Within HISS, Mo7WCr (Fmm2) (remark: doubtful: it includes the strain energy of another functional's geometry) is found to have an E_mix (ref. Mo8Cr and W8Cr, both I4/mmm) of -3.525 meV atom⁻¹.